DFT results

* wurtzite CdSe in P63mc, at 1.5 GPa: PBE0 calculated smallest direct gap 2.127 eV [lab value: CdSe (P63mc) at ambient pressure: band gap 1.74 eV (300 K)]
* ordered ZnTe0.25Se0.75 in P-43m: DFT-LDA hole effective mass (harmonic mean over directions) 0.190 m₀, G_Hill 29.26 GPa, VRH-averaged elastic modulus E 76.69 GPa, largest normal-mode wavenumber at the simulation cell's Brillouin-zone center 214.7 cm⁻¹, E_mix (ref. ZnSe and ZnTe, both F-43m) 19.34 meV atom⁻¹, isotropic Poisson ratio (VRH) 0.311
* SrAlSiH in P3m1, (0001)-plane biaxial strain: -1.5%: PBEsol on HSE06 bands + spin-orbit coupling hole mobility μh at 300 K (averaged over directions) 196.2 cm² V⁻¹ s⁻¹, mean in-plane hole mobility at 300 K (plane of strain) 217.1 cm² V⁻¹ s⁻¹, μp normal to the strained plane at 300 K 154.3 cm² V⁻¹ s⁻¹
* RhAl in P63/mmc: rev-vdW-DF2 D(E) averaged from about 0.2 eV below to about 0.2 eV above EF 0.707 states/eV per atom, ⟨vF⟩ 4.857 10⁵ m/s
* NiCuSn2 in P-3m1: SevenNet-0 (machine-learned potential) ΔHf -0.16 eV per atom
* ordered Mg0.5Hg0.5S in P-4m2, [001] axis strained by -3%, remaining dimensions unchanged: revPBE average electron effective mass 0.18 m₀
* Si2N2O in Cmc21, under 12 GPa pressure: PBE+D3(BJ) hole effective mass (harmonic mean over directions) 1.351 m₀
* zinc-blende ZnO, [110] axis strained by +2.4%, remaining dimensions unchanged: MACE-MPA-0 (machine-learned potential) strain-induced change in total energy 4.344 meV atom⁻¹, axial stress under uniaxial loading (tensile positive) 4.589 GPa